Simulation summary

formula  symmetry  system  theory  remark  result  lab value
TeSe  P63/mmc  -  GGA-PBEsol  -  density of states within about 0.2 eV of the Fermi energy 0.542 states/eV per atom; mean Fermi speed 7.266 10⁵ m/s; energy relative to the P1 phase 152.0 meV per atom  -
Ca3CoO  Pm-3m  -  r²SCAN  -  density of states within about 0.2 eV of the Fermi energy 0.484 states/eV per atom; near-E_F spin polarization -0.01 %; elastic constant C12 34.42 GPa; elastic constant C44 37.19 GPa; highest spin moment of any atom 1.758 Bohr magnetons  -
PdCu2Li2  R-3m  on the lattice of PdCu2Zn2  WC  -  density of states within about 0.2 eV of the Fermi energy 0.264 states/eV per atom  -
ordered Pd4Te0.5S0.5  P-4  -  r²SCAN+SOC  -  density of states within about 0.2 eV of the Fermi energy 0.458 states/eV per atom  -
ordered Ba2Al0.5In0.5SnSb  Pm  -  r²SCAN  -  density of states within about 0.2 eV of the Fermi energy 0.079 states/eV per atom  -
NiCuH6  R-3  -  GGA-PBEsol  -  density of states within about 0.2 eV of the Fermi energy 0.138 states/eV per atom  -
PtCo8  I4/mmm  -  r²SCAN  -  density of states within about 0.2 eV of the Fermi energy 0.756 states/eV per atom; near-E_F spin polarization -65.80 %; highest spin moment of any atom 1.934 Bohr magnetons  -
RuAu3Al4  P4/mmm  fixed RuPt3Al4 cell  optPBE-vdW  -  density of states within about 0.2 eV of the Fermi energy 0.389 states/eV per atom  -
L10 NiFe  -  sheared by +3.38% between the [100] and [001] axes  rev-vdW-DF2+SOC  -  density of states within about 0.2 eV of the Fermi energy 0.648 states/eV per atom; highest spin moment of any atom 2.493 Bohr magnetons; largest orbital moment magnitude on any atom 0.047 Bohr magnetons  unstrained Fe0.5Ni0.5 (alloy, Fm-3m): ordered moment 2.54 μB (single crystal, for Fe, 300 K, disordered, neutron scattering)
chromium monocarbide (CrC)  Fm-3m  -3% (001) biaxial strain, out-of-plane dimension fixed  LDA  -  density of states within about 0.2 eV of the Fermi energy 0.956 states/eV per atom; mean Fermi speed 3.396 10⁵ m/s; highest spin moment of any atom 0.002 Bohr magnetons  -
CmPt2  Fd-3m  at p = 12 GPa  HSE06  -  density of states within about 0.2 eV of the Fermi energy 0.292 states/eV per atom; near-E_F spin polarization 29.41 %; highest spin moment of any atom 6.906 Bohr magnetons  -
Cu4CrTe3Se  Cm  -  GGA-PBEsol  -  density of states within about 0.2 eV of the Fermi energy 0.429 states/eV per atom; near-E_F spin polarization 83.90 %; highest spin moment of any atom 2.447 Bohr magnetons  -
Cd3SnTe4  Pm-3m  -  r²SCAN-L  -  density of states within about 0.2 eV of the Fermi energy 0.185 states/eV per atom  -
Zr2CoAs2  P63/mmc  -  MS-PBEl  -  density of states within about 0.2 eV of the Fermi energy 0.254 states/eV per atom; highest spin moment of any atom 0.851 Bohr magnetons  -
TiCo5  Cm  +1.5% biaxial strain in the (010) plane  r²SCAN  doubtful  density of states within about 0.2 eV of the Fermi energy 0.950 states/eV per atom; near-E_F spin polarization -41.82 %; highest spin moment of any atom 1.692 Bohr magnetons  -
Pd3CuO  Pm-3m  -  LDA  -  density of states within about 0.2 eV of the Fermi energy 0.534 states/eV per atom  -